DFT results

loss of one O atom from adsorbed MoO2 to the Mo(110) surface, leaving MoO* and O* | r2SCAN+rVV10//rev-vdW-DF2 (remark: the same calculation in rev-vdW-DF2 missed its lab check; the saddle has no imaginary mode on a rigid slab; an earlier saddle may be higher) | activation energy from the adsorbed reactant: 0.17 eV
reaction Ru(PhEt)(chd)* → Ru(cyclo[C(CHCH3)CHCHCHCHCH])(chd)* + H* on Ru(0001) precovered with 1.3 PhEt per nm², 1.59 nm² cell, PhEt: ethylbenzene, chd: 1,3-cyclohexadiene | r2SCAN+rVV10//rev-vdW-DF2 (remark: the same calculation in rev-vdW-DF2 missed its lab check on clean surfaces' barriers) | activation energy from the adsorbed reactant: 0.33 eV | transition-state energy relative to that on the clean surface, both referenced to the gas phase: 0.83 eV